With MVS, we obtain for InSbSSe2 (P3m1) a m_e* of 0.20 mₑ.
Calculations on Cs2SnCl3Br (I4mm) with LDA (remark: without LO-TO splitting) yield a highest Γ-point phonon frequency of 185 cm^-1.
Calculations on ScAl4P3Se3 (Pmm2) with r²SCAN+D3(BJ)-ATM (remark: doubtful) yield an ε(0) of 9.4.
Calculations on Fe5MoGe2 (P-4m2) with r2SCAN yield a magnetic moment per atom of 1.64 μB/atom.